DFT results

r²SCAN gives the N_O–H_i pair in cubic yttria (in the q = 0 charge state) (remark: such values missed their lab check) an O 1s initial-state CLS (binding-energy scale, perfect-crystal reference) of one atom at a distance of 2.6 Å from the defect centre of 0.03 eV, an O 1s initial-state CLS (binding-energy scale, perfect-crystal reference) of one atom at a distance of 2.9 Å from the defect centre of -0.05 eV, an O 1s initial-state CLS (binding-energy scale, perfect-crystal reference) of one atom at a distance of 3.0 Å from the defect centre of 0.02 eV, an O 1s initial-state CLS (binding-energy scale, perfect-crystal reference) of one atom at a distance of 3.1 Å from the defect centre of 0.01 eV, an O 1s initial-state CLS (binding-energy scale, perfect-crystal reference) of one atom at a distance of 3.3 Å from the defect centre of 0.02 eV and a mean initial-state O 1s binding energy shift of 2 atoms at 3.4 Å from the defect centre, relative to the pristine crystal of 0.01 eV.
r²SCAN predicts that the Cl_O–H_i pair in m-zirconium dioxide (q = 0, 3-fold coordinated O site, host O–Zr bond lengths 2.05–2.16 Å) (remark: such values missed their lab check) has an initial-state ΔEB(O 1s), defective minus perfect crystal, for a single atom 3.4 Å from the defect centre (lower signed value of 2 site types there) of -0.13 eV, an initial-state O 1s core-level binding energy shift relative to the pristine crystal for an atom 3.4 Å from the defect center (higher value of 2 inequivalent site types at that distance) of 0.10 eV, an O 1s initial-state CLS (binding-energy scale, perfect-crystal reference) of one atom at a distance of 3.7 Å from the defect centre of -0.13 eV, an O 1s initial-state CLS (binding-energy scale, perfect-crystal reference) of one atom at a distance of 3.8 Å from the defect centre of 0.02 eV, an initial-state ΔEB(O 1s), defective minus perfect crystal, for a single atom 4.4 Å from the defect centre (lower signed value of 2 site types there) of 0.21 eV and an initial-state O 1s core-level binding energy shift relative to the pristine crystal for an atom 4.4 Å from the defect center (higher value of 2 inequivalent site types at that distance) of 0.29 eV.
r²SCAN predicts that the W_In–V_In pair in IGZO (P2/m, no. 10) (defect of net charge 0 at the In position 2.15–2.21 Å from 6 O atoms and the In position 2.17–2.23 Å from 6 O atoms, row-wise Ga/Zn order) (remark: such values missed their lab check) has a mean initial-state O 1s binding energy shift of 2 atoms at 1.5 Å from the defect centre, relative to the pristine crystal of 1.06 eV, a mean initial-state O 1s binding energy shift of 2 atoms at 2.6 Å from the defect centre, relative to the pristine crystal of 0.97 eV, an O 1s initial-state CLS (binding-energy scale, perfect-crystal reference) of one atom at a distance of 2.8 Å from the defect centre of -0.65 eV, an O 1s initial-state CLS (binding-energy scale, perfect-crystal reference) of one atom at a distance of 2.9 Å from the defect centre of -0.67 eV, an initial-state ΔEB(O 1s), defective minus perfect crystal, for a single atom 3.5 Å from the defect centre (lower signed value of 2 site types there) of 0.37 eV and an initial-state O 1s core-level binding energy shift relative to the pristine crystal for an atom 3.5 Å from the defect center (higher value of 2 inequivalent site types at that distance) of 0.59 eV.
r²SCAN predicts that the Sn_Hf–N_i pair in monoclinic hafnia (P2_1/c, no. 14) (in the q = +3 charge state) (remark: such values missed their lab check) has an O 1s initial-state CLS (binding-energy scale, perfect-crystal reference) of one atom at a distance of 2.3 Å from the defect centre of 0.49 eV, an O 1s initial-state CLS (binding-energy scale, perfect-crystal reference) of one atom at a distance of 3.3 Å from the defect centre of 1.03 eV, an O 1s initial-state CLS (binding-energy scale, perfect-crystal reference) of one atom at a distance of 3.4 Å from the defect centre of 1.00 eV and an O 1s initial-state CLS (binding-energy scale, perfect-crystal reference) of one atom at a distance of 3.7 Å from the defect centre of 0.57 eV.
r²SCAN gives C on O's site next to Ge on Si's site in α-quartz SiO2 (P3221) (charge -2) (remark: such values missed their lab check) an initial-state ΔEB(O 1s), defective minus perfect crystal, for a single atom 3.8 Å from the defect centre (lower signed value of 2 site types there) of -5.06 eV, an O 1s BE(defective) − BE(pristine), initial state only, 2-atom mean for the higher-valued of 2 kinds of site at 3.8 Å from the defect centre of -1.67 eV, an O 1s initial-state CLS (binding-energy scale, perfect-crystal reference) of one atom at a distance of 3.9 Å from the defect centre of -1.56 eV and an O 1s initial-state CLS (binding-energy scale, perfect-crystal reference) of one atom at a distance of 5.3 Å from the defect centre of -1.93 eV.
r²SCAN predicts that Cl on O's site next to Si on Al's site in α-Al2O3 (R-3c) (charge 0) (remark: such values missed their lab check) has an O 1s initial-state CLS (binding-energy scale, perfect-crystal reference) of one atom at a distance of 3.9 Å from the defect centre of 0.47 eV.
r²SCAN gives the V_O–V_O pair in monoclinic gallium(III) oxide (q = +2, 3-fold coordinated O site, host O–Ga bond lengths 1.84–1.94 Å) (remark: such values missed their lab check) an initial-state O 1s core-level binding energy shift relative to the pristine crystal for an atom 3.7 Å from the defect center (higher value of 2 inequivalent site types at that distance) of 0.94 eV, an O 1s initial-state CLS (binding-energy scale, perfect-crystal reference) of one atom at a distance of 4.2 Å from the defect centre of 0.74 eV and an O 1s initial-state CLS (binding-energy scale, perfect-crystal reference) of one atom at a distance of 4.3 Å from the defect centre of 0.69 eV.
r²SCAN gives a C_O center in rutile tin dioxide (P4_2/mnm, no. 136) (in the q = +4 charge state) (remark: such values missed their lab check; metastable, as the same atoms form a lower defect; a lower, rearranged state exists) an O 1s initial-state CLS (binding-energy scale, perfect-crystal reference) of one atom at a distance of 1.6 Å from the defect centre of 3.30 eV, an O 1s initial-state CLS (binding-energy scale, perfect-crystal reference) of one atom at a distance of 2.0 Å from the defect centre of 2.99 eV, an O 1s initial-state CLS (binding-energy scale, perfect-crystal reference) of one atom at a distance of 2.1 Å from the defect centre of 3.31 eV, an initial-state chemical shift of the oxygen 1s binding energy, referenced to the perfect host, for the atom with the 3rd highest value among 3 distinct kinds located 2.8 Å from the centre of the defect of 1.22 eV, an initial-state O 1s core-level binding energy shift relative to the pristine crystal for an atom 2.8 Å from the defect center (2nd highest value among 3 inequivalent site types at that distance) of 1.54 eV and an initial-state O 1s ΔBE referenced to the defect-free host (1 atom, distance to defect center 2.8 Å, algebraic maximum over 3 nonequivalent sites at that distance) of 1.67 eV.
r²SCAN gives a Sb_In center in bixbyite indium(III) oxide (q = +2, In site (6 × O, 2.18 Å)) (remark: such values missed their lab check) a mean initial-state O 1s binding energy shift of 6 atoms at 2.0 Å from the defect centre, relative to the pristine crystal of 1.35 eV.
r²SCAN predicts that the V_O–V_Zr pair in HZO (Pc, no. 7) (polar o-phase, (001) planes stacked Hf/Zr/Hf/Zr, q = -2, O site with 2 × d(Zr–O) of 2.04–2.16 Å and 1 × d(Hf–O) of 2.13 Å) (remark: such values missed their lab check) has an initial-state ΔEB(O 1s), defective minus perfect crystal, for a single atom 3.1 Å from the defect centre (lower signed value of 2 site types there) of -1.05 eV, an initial-state O 1s core-level binding energy shift relative to the pristine crystal for an atom 3.1 Å from the defect center (higher value of 2 inequivalent site types at that distance) of -0.24 eV, an O 1s initial-state CLS (binding-energy scale, perfect-crystal reference) of one atom at a distance of 3.2 Å from the defect centre of 0.15 eV, an O 1s initial-state CLS (binding-energy scale, perfect-crystal reference) of one atom at a distance of 3.3 Å from the defect centre of -0.09 eV, an initial-state ΔEB(O 1s), defective minus perfect crystal, for a single atom 3.4 Å from the defect centre (lower signed value of 2 site types there) of -0.93 eV and an initial-state O 1s core-level binding energy shift relative to the pristine crystal for an atom 3.4 Å from the defect center (higher value of 2 inequivalent site types at that distance) of -0.22 eV.
r²SCAN predicts that the F_O–F_O pair in rutile titanium dioxide (in the q = +2 charge state) (remark: such values missed their lab check) has a mean initial-state O 1s binding energy shift of 2 atoms at 2.2 Å from the defect centre, relative to the pristine crystal of 0.01 eV, a mean initial-state O 1s binding energy shift of 2 atoms at 3.3 Å from the defect centre, relative to the pristine crystal of -0.06 eV, a mean initial-state O 1s binding energy shift of 4 atoms at 3.6 Å from the defect centre, relative to the pristine crystal of -0.01 eV, a mean initial-state O 1s binding energy shift of 2 atoms at 4.0 Å from the defect centre, relative to the pristine crystal of 0.18 eV and a mean initial-state O 1s binding energy shift of 4 atoms at 4.5 Å from the defect centre, relative to the pristine crystal of 0.20 eV.
r²SCAN predicts that a H_i center in tetragonal STO (in the q = +1 charge state) (remark: such values missed their lab check) has an O 1s initial-state CLS (binding-energy scale, perfect-crystal reference) of one atom at a distance of 3.5 Å from the defect centre of 0.10 eV, an O 1s initial-state CLS (binding-energy scale, perfect-crystal reference) of one atom at a distance of 3.9 Å from the defect centre of 0.35 eV and an O 1s initial-state CLS (binding-energy scale, perfect-crystal reference) of one atom at a distance of 4.0 Å from the defect centre of 0.34 eV.
r²SCAN gives the V_O–V_O pair in zinc oxide (in the q = +2 charge state) (remark: such values missed their lab check) an O 1s initial-state CLS (binding-energy scale, perfect-crystal reference) of one atom at a distance of 2.6 Å from the defect centre of 0.93 eV, an initial-state ΔEB(O 1s), defective minus perfect crystal, for a single atom 2.7 Å from the defect centre (lower signed value of 2 site types there) of 0.88 eV, an initial-state O 1s core-level binding energy shift relative to the pristine crystal for an atom 2.7 Å from the defect center (higher value of 2 inequivalent site types at that distance) of 0.95 eV, an O 1s initial-state CLS (binding-energy scale, perfect-crystal reference) of one atom at a distance of 2.8 Å from the defect centre of 1.02 eV, a mean initial-state O 1s binding energy shift of 2 atoms at 3.5 Å from the defect centre, relative to the pristine crystal of 0.69 eV and an initial-state O 1s core-level binding energy shift relative to the pristine crystal, averaged over 2 atoms at 4.2 Å from the defect center (lower value of 2 inequivalent site types at that distance) of 0.66 eV.
r²SCAN predicts that N on O's site next to interstitial H in Cu2O (Pn-3m) (charge 0) (remark: such values missed their lab check) has an O 1s initial-state CLS (binding-energy scale, perfect-crystal reference) of one atom at a distance of 2.9 Å from the defect centre of 0.03 eV, a mean initial-state O 1s binding energy shift of 2 atoms at 3.5 Å from the defect centre, relative to the pristine crystal of -0.09 eV and an O 1s initial-state CLS (binding-energy scale, perfect-crystal reference) of one atom at a distance of 3.6 Å from the defect centre of 0.06 eV.
r²SCAN predicts that the V_Hf–H_i pair in zircon-type hafnium silicate (in the q = -3 charge state) (remark: such values missed their lab check) has an O 1s initial-state CLS (binding-energy scale, perfect-crystal reference) of one atom at a distance of 2.8 Å from the defect centre of -2.19 eV, an O 1s initial-state CLS (binding-energy scale, perfect-crystal reference) of one atom at a distance of 3.1 Å from the defect centre of -1.95 eV, an initial-state ΔEB(O 1s), defective minus perfect crystal, for a single atom 3.6 Å from the defect centre (lower signed value of 2 site types there) of -0.75 eV, an initial-state O 1s core-level binding energy shift relative to the pristine crystal for an atom 3.6 Å from the defect center (higher value of 2 inequivalent site types at that distance) of -0.66 eV and an O 1s initial-state CLS (binding-energy scale, perfect-crystal reference) of one atom at a distance of 3.8 Å from the defect centre of -0.53 eV.
r²SCAN predicts that F on O's site next to a vacancy of Ge in rutile GeO2 (P42/mnm) (charge -3) (remark: such values missed their lab check) has an O 1s initial-state CLS (binding-energy scale, perfect-crystal reference) of one atom at a distance of 2.0 Å from the defect centre of -2.50 eV, a Ge 2p initial-state CLS (binding-energy scale, perfect-crystal reference) of one atom at a distance of 2.2 Å from the defect centre of -0.93 eV, a mean initial-state O 1s binding energy shift of 2 atoms at 2.2 Å from the defect centre, relative to the pristine crystal of -2.42 eV, an O 1s initial-state CLS (binding-energy scale, perfect-crystal reference) of one atom at a distance of 2.4 Å from the defect centre of -2.81 eV, a Ge 2p initial-state CLS (binding-energy scale, perfect-crystal reference) of one atom at a distance of 2.6 Å from the defect centre of -0.49 eV and an initial-state O 1s core-level binding energy shift relative to the pristine crystal, averaged over 2 atoms at 2.9 Å from the defect center (lower value of 2 inequivalent site types at that distance) of -0.80 eV.